hydroxylated α-Al2O3(1-102), with 4.1 terminal OH and 4.1 bridging OH per nm², band of the symmetric C-H stretch of CH3 bonded to Si (3 modes per cell) at the reacting site after the step O-H* + SiMe3(NMe2) → O-SiMe3* + HNMe2, 1.2 nm² cell by r2SCAN+rVV10 (remark: such values missed their lab check in r2SCAN+rVV10; the product may have lower forms) => minimum harmonic wavenumber among the band's modes 2968 1/cm, highest harmonic frequency in the band 3002 1/cm
clean Ir(111) surface, band of the antisymmetric C-H stretch of CH3 bonded to C (4 modes per cell) at the reacting site after the step ZnEt2 → ZnEt* + Et*, 1.0 nm² surface cell by r2SCAN+rVV10 (remark: such values missed their lab check in r2SCAN+rVV10; noisy force constants; the product may have lower forms) => minimum harmonic wavenumber among the band's modes 3006 1/cm, highest harmonic frequency in the band 3054 1/cm